the gas-phase oxidative addition MoHCp(CO)2 + N2H4 → MoH(NH2)2Cp(CO)2 was studied in ωB97X-D3(BJ), where its q_Hirshfeld(Mo) in the product equals 0.52 e. the homogeneous gas reaction MoI4 + SiF2 → Mo(SiF2I)I3 (bond insertion) was studied in ωB97X-D3(BJ), where its q_Hirshfeld(Mo) in the product equals 0.30 e and its q_Hirshfeld(Si) in the product equals 0.24 e. the gas-phase reaction of Mo(C6H6)(CO)2 with CH3OH giving the oxidative-addition product MoH(C6H6)(CH3O)(CO)2 was studied in ωB97X-D3(BJ) (remark: the path may end in a higher isomer of the product), where its q_Hirshfeld(Mo) in the product equals 0.37 e. Within ωB97X-V, the gas-phase addition MoO2(acac)2 + CH3OH → MoO(CH3O)(acac)2(OH) (acac: acetylacetonate) is found to have a q_Hirshfeld(Mo) in the product of 0.98 e.